Simulation summary

interstitial Ga near the interface of amorphous SiO2 on amorphous InGaZnO4 (model 2), 0.5 Å into the amorphous InGaZnO4 from interface 2, bonded to 5 O at charge +3, bonded to 1 In + 3 O at charge +1; r2SCAN (remark: one site in one model; includes a wider rearrangement of the stack; the defect moves or rebonds away from this site; not converged with the cell's size; its depth differs with its charge; the same calculation in HSE06 missed its lab check); effective correlation energy U (charge +2): -1.83 eV
gas-phase dissociative ionization e⁻ + As(NH2)(NHtBu)2 → As(NH2)(NHtBu)⁺ + NHtBu + 2 e⁻; B2GP-PLYP-D3(BJ)//ωB97X-D3(BJ) (remark: not checked against measurements); thermochemical threshold energy at 0 K: 8.59 eV
an O vacancy with added N near the interface of Al2O3 on cation-terminated In0.5Ga0.5As(001), 0.1 Å into the In0.5Ga0.5As from interface 1, the upper cation-terminated (001) face of In0.5Ga0.5As against Al2O3; HSE06 (remark: one site in one model); net spin moment (charge state +1): 0.00 μB; length of the N atom's shortest bond, to Ga (charge state +1): 1.831 Å; intrinsic atomic orbital (IAO) charge of the N atom (charge state +1): -0.88 e
bare β-Ga2O3(010), ligand transfer O* + BF3 → O-BF2* + F*, which hands F to a top Ga atom (originally bonded to 3 O), 1.37 nm² cell; RPBE//r2SCAN+rVV10 (remark: not checked against measurements; the surface is metastable, as it has a lower form); activation barrier (from the adsorbed state): 0.14 eV; transition-state energy (relative to the separated reactants): -1.13 eV; reverse barrier: 0.65 eV
clean anatase TiO$_{2}$(101) surface, C atom (bonded to 2 H and 2 C) of intact adsorbed EtCOOH, coverage 0.86 × 10¹⁴ cm⁻²; HSE06 ΔSCF on r2SCAN+rVV10 geometries (remark: not checked against measurements); core-level C 1s binding-energy shift (relative to C bonded to 2 H and 2 C in gaseous EtCOOH): -0.26 eV
Mo2C (space group Pbcn), cleavage on the (001) plane, ζ-Fe2N-type structure, axes a < c < b, a cut that shares one atomic plane's atoms between the two sides, with C outermost on both sides; r2SCAN (remark: this cut was chosen for its relaxed work, and a flat one may break fewer bonds); rigid separation energy (at a rigid opening of 0.15 Å): 0.203 J/m²; rigid separation energy (at a rigid opening of 0.3 Å): 0.705 J/m²; rigid separation energy (at a rigid opening of 0.45 Å): 1.376 J/m²; rigid separation energy (at a rigid opening of 0.6 Å): 2.122 J/m²; rigid separation energy (at a rigid opening of 0.8 Å): 3.124 J/m²; rigid separation energy (at a rigid opening of 1.05 Å): 4.257 J/m²
Si-Si bond oxidation in an aqueous medium with HO$_{2}$⁻ as the oxidant (silicon represented by a SiH$_{2}$(SiH$_{3}$)-SiH$_{3}$ cluster), no further explicit waters, etchant at 1 mol/L, an alternative to the lowest path found, multistep oxidation; DLPNO-CCSD(T)/CBS//B3LYP-D4 plus ωB97M-V/SMD solvation (remark: this method missed its lab check; rough, as a constrained structure stands in for a saddle; with so few waters the barrier may be far off); Gibbs energy barrier at 25 °C (largest rise from the reactants or any minimum reached first): 31.1 kJ/mol
amorphous Ta2O5 with 4.7 OH per nm², surface O atom (bonded to 2 Ta; 2.0 Å below the adsorbate-free surface's top heavy atom) beside the adsorbed product of the step O-H* + O-AlMe2* → (O)2AlMe* + CH4 (earlier: AlMe3 monomer binds at O-H and loses Me as CH4), coverage 0.79 per nm²; PBEsol ΔSCF on r2SCAN+rVV10 geometries (remark: its lab check passed, but had no case like this; one small patch, and a learned potential made the glass; the surface is metastable, as it has a lower form; the product may have lower forms); core-level O 1s binding energy (from the vacuum level of the adsorbate-free surface, calibrated to one measured line): 535.01 eV; core-level O 1s binding-energy shift (relative to the substrate's own line): -0.33 eV
monoclinic ZrO$_{2}$ (space group P2$_{1}$/c), (Ga$_{Zr}$–Si$_{Zr}$) defect complex, charge 0, spin 1/2, about C1 symmetry, nucleus: O with 1 O at 2.13 Å and 3 Zr at 2.16 to 2.22 Å, with the most spin; r2SCAN on HSE06 geometries (remark: a lower, rearranged state exists; in a test radical the isotropic part was over 25% off the all-electron value); isotropic ¹⁷O hyperfine coupling a: -108 MHz; axial ¹⁷O hyperfine coupling b (A∥ = a + 2b): -87.0 MHz
cubic BN (F-43m) with C on 3.12% of the N sites (2.7×10²¹ cm⁻³), periodic array of neutral dopants, at the undoped r2SCAN lattice, site symmetry -43m, no spin-orbit coupling; r2SCAN (remark: not checked against measurements; another form is close in energy, and other methods may prefer it); shift of the valence band edge on doping (aligned at the host's cores): 0.360 eV; spectral weight kept by the valence band edge: 85 %; share of the valence band edge on C: 11 %; shift of the conduction band edge on doping (aligned at the host's cores): 0.117 eV; spectral weight kept by the conduction band edge: 99 %; share of the conduction band edge on C: 0.9 %
amine-functionalized monoclinic HfO$_{2}$(001) bearing 3.8 bridging NH$_{2}$ and 3.8 bridging OH groups per square nanometer, surface Hf atom (bonded to 5 O and N, and to N of the adsorbate; 1.2 Å below the adsorbate-free surface's top heavy atom) beside intact adsorbed NH3, coverage 0.95 × 10¹⁴ cm⁻²; r2SCAN ΔSCF on r2SCAN+rVV10 geometries (remark: its lab check passed, but had no case like this; the surface is metastable, as it has a lower form; less sure for a transition metal in a compound); core-level Hf 4f7/2 binding-energy shift (relative to the substrate's own line): -0.18 eV; initial-state part of the Hf 4f7/2 shift (relative to the substrate's own line): -0.34 eV; final-state (screening) part of the Hf 4f7/2 shift (relative to the substrate's own line): 0.16 eV
OH-terminated α-cristobalite SiO$_{2}$(101) bearing 4.9 single Si–OH groups per square nanometer, C atom (in C12H15Hf; bonded to H, 2 C and Hf; one of 8 alike) of the adsorbed product of the step O-Hf(MeCp)2(OMe)* → O-HfH(MeCp)2* + H2C=O (earlier: Hf(MeCp)2Me(OMe) binds at O-H and loses Me as CH4), coverage 0.61 × 10¹⁴ cm⁻²; r2SCAN ΔSCF on r2SCAN+rVV10 geometries (remark: not checked against measurements; the product may have lower forms); core-level C 1s binding-energy shift (relative to C bonded to H, 2 C and Hf in gaseous Hf(MeCp)2Me(OMe), a mean over 4 such atoms): 0.44 eV; initial-state part of the C 1s shift (relative to C bonded to H, 2 C and Hf in gaseous Hf(MeCp)2Me(OMe), a mean over 4 such atoms): 0.93 eV; final-state (screening) part of the C 1s shift (relative to C bonded to H, 2 C and Hf in gaseous Hf(MeCp)2Me(OMe), a mean over 4 such atoms): -0.49 eV
amorphous In-Ga oxide (In:Ga = 2:1), mean spectrum of 8 random O atoms, defect-free, quenched sample 1, 1 eV broadening, energy scale calibrated to ZnO's measured peak; r2SCAN with a full core hole (remark: such values missed their lab check; a learned potential made the glass); onset of the O K-edge absorption (where the cross-section reaches 0.25 Mb): 532.02 eV; centroid of the O K-edge absorption (over 528 to 548 eV): 538.47 eV; peak energy of the O K-edge absorption (1st of 3 peaks): 534.2 eV; peak energy of the O K-edge absorption (2nd of 3 peaks): 536.9 eV; peak energy of the O K-edge absorption (3rd of 3 peaks): 545.5 eV
hexagonal Pd$_{2}$Si (palladium silicide) (space group P$\bar{6}$2m), Sn$_{i}$ defect; r2SCAN (remark: not checked against measurements; a lower, disordered structure isn't counted); solution energy (against bulk Sn): 0.58 eV
cubic BeTe (beryllium telluride) (space group F$\bar{4}$3m), (110) cleavage, interlayer spacing 2.00 Å at the cut, mixed Be/Te termination on both faces; r2SCAN; traction (at a rigid opening of 1.4 Å): 5.92 GPa; traction (at a rigid opening of 1.9 Å): 2.91 GPa; traction (at a rigid opening of 2.6 Å): 1.10 GPa; traction (at a rigid opening of 3.6 Å): 0.28 GPa
GaN (gallium nitride), (As$_{N}$–Mg$_{Ga}$) defect complex, charge 0, spin 1/2, about C3v symmetry, nucleus: N with 4 Ga at 1.94 to 1.96 Å, 3.32 Å from the atom with the most spin, mean of 3 alike; HSE06; isotropic ¹⁴N hyperfine coupling a: 6.05 MHz; axial ¹⁴N hyperfine coupling b (A∥ = a + 2b): 2.40 MHz; quadrupole coupling eQVzz/h of ¹⁴N: 0.41 MHz; field-gradient asymmetry η: 0.03; net spin on the atom (in its Voronoi cell): 0.045 electrons; net s spin on the atom (in its PAW sphere): 0.003 electrons
an O vacancy with 2 N in place of 2 O beside it near the interface of amorphous La2O3 on amorphous SiO2, 1.8 Å into the amorphous La2O3 from interface 1; HISS (remark: one site in one model; a metastable level in HSE06; the glass itself may hold the carrier; involves a charge at which two N have bonded as N2 or its anion; the defect moves or rebonds away from this site; includes a wider rearrangement of the stack; an unsure charge correction; the same calculation in HSE06 missed its lab check); transition level above valence band of amorphous La2O3 (+2/+1): 4.91 eV
diamond-cubic Ge (space group Fd-3m), C on Ge's site next to interstitial H, at the measured lattice, charge 0, spin 1/2, about C3v symmetry, nucleus: Ge with 4 Ge at 2.44 to 2.45 Å, 5.98 Å from the atom with the most spin, mean of 3 alike; r2SCAN on HSE06 geometries (remark: the isotropic part lacks core polarization); isotropic ⁷³Ge hyperfine coupling a: -11.7 MHz; axial ⁷³Ge hyperfine coupling b (A∥ = a + 2b): -1.25 MHz
amorphous In-Ga-Zn oxide (In:Ga:Zn = 4:1:1), In atom (bonded to 6 O; 2.76 Å from the defect) at interstitial H (charge -1; as H on metal; nearest metals Ga at 1.6 Å, In at 2.8 Å, In at 3.1 Å, In at 3.3 Å and Ga at 3.3 Å); HSE06 on r2SCAN geometries (remark: such values missed their lab check, which had only other elements; a learned potential made the glass; usually not the lowest form at this charge); quadrupole coupling C_Q of ¹¹⁵In: 178 MHz
amorphous GaZnO_x (Ga/Zn = 1/1), O atom (neighbours Ga at 1.93 Å (which has 4 O), Ga at 1.94 Å (4 O), Ga at 1.97 Å (4 O), Zn at 2.20 Å (4 O); 1.89 Å from the defect) at an O vacancy (charge +2; the missing O was bonded to 2 Ga and 1 Zn; nearest metals Ga at 1.7 Å, Ga at 2.0 Å, Zn at 2.3 Å, Ga at 2.6 Å and Ga at 2.7 Å), 1 eV broadening, energies calibrated against the measured ZnO peak; r2SCAN with half a core hole (remark: such values missed their lab check; a learned potential made the glass); onset of the O K-edge absorption (where the cross-section reaches 0.25 Mb): 533.20 eV; centroid of the O K-edge absorption (over 528 to 548 eV): 539.08 eV; peak energy of the O K-edge absorption (1st of 3 peaks): 536.3 eV; peak energy of the O K-edge absorption (2nd of 3 peaks): 538.1 eV; peak energy of the O K-edge absorption (3rd of 3 peaks): 542.3 eV
cubic intermetallic RuAl (space group Pm$\bar{3}$m), vacancy-assisted bismuth migration, Al-site substitutional–vacancy pair, vacancy also on the Al site; PBEsol on r2SCAN geometries (remark: not checked against measurements; a structure wasn't relaxed in its final electronic state; the vacancy wasn't relaxed in its final electronic state; in the lowest pair an atom of Ru has filled the Al vacancy and left its own site empty); solute-vacancy binding energy (positive if they attract): 0.57 eV
reaction SiH4* → SiH3* + H* on Si-terminated tetragonal MoSi2(112) precovered with 3.6 (Cp) per nm², simulation cell of 1.65 nm² in the surface plane; r2SCAN+rVV10//rev-vdW-DF2 (remark: the same calculation in rev-vdW-DF2 missed its lab check on clean surfaces' barriers; the barrier may be too high, as the path starts above the reactants' lowest state; the layer rearranges into a higher form than its reference, and a lower one may exist; the search may have missed a lower arrangement of the layer; the clean surface's cell may differ in width; it binds differently on the clean surface); energy of the transition state less that on the clean surface, both relative to the gas: 0.67 eV
amorphous InGaO_x (In/Ga = 1/5), O atom (bonded to 1 In and 2 Ga; 3.86 Å from the defect) at an O vacancy holding two H (charge +2; as one H on metal and a hydroxyl; the missing O was bonded to 1 In and 2 Ga; nearest metals Ga at 1.8 Å, Ga at 1.9 Å, In at 2.3 Å, Ga at 3.1 Å and Ga at 3.3 Å); r2SCAN (remark: such values missed their lab check; a learned potential made the glass); quadrupole coupling C_Q of ¹⁷O: 6.31 MHz; field-gradient asymmetry η: 0.26
AlN (P63mc) with Se on 6.25% of the N sites (3.0×10²¹ cm⁻³), periodic array of neutral dopants, at the undoped r2SCAN lattice, no spin-orbit coupling; TASK on r2SCAN geometries (remark: not checked against measurements; the structure may be peculiar to so small a cell; the conduction band edge is ill-defined); shift on doping of the lowest level into which the conduction band edge splits (minority spin): -0.819 eV; spectral weight of the lowest level into which the conduction band edge splits (minority spin): 39 %; shift on doping of the second-lowest level into which the conduction band edge splits (minority spin): 0.564 eV; spectral weight of the second-lowest level into which the conduction band edge splits (minority spin): 47 %